{"formula": "α-O₃W", "sg": "P4/nmm, tetragonal", "xc": "r2SCAN+rVV10", "energy per atom referenced to the P4̄21m structure [meV/atom]": 8.53}